{"formula": "hydroxylated monoclinic HfO2(-111), with 2.3 terminal OH and 2.3 bridging OH per nm²", "case": "HfCl4 adsorbed on a full inhibitor layer of butanethiol (bound by BuSH + OH* → C4H9S* + H2O; 3.8 per nm²), less one molecule per cell,, 1.31 nm² cell, gas at 10 Pa", "xc": "transition-state theory on ωB97M-V//r2SCAN+rVV10", "remark": "not checked against measurements; with estimated vibrations", "base-10 logarithm of the equilibrium fractional coverage of the intact adsorbate at 250 °C, without reactions": 0.0}